Computed values

Calculations on SiH(NMe2)3 adsorbed on 4H-SiC(0001), with one H on each top Si atom (adsorbed as the whole molecule, 1.02 per square nanometre) with r2SCAN+rVV10 yield a minimum non-bonding H···H separation, adsorbate to surface of 2.28 Å.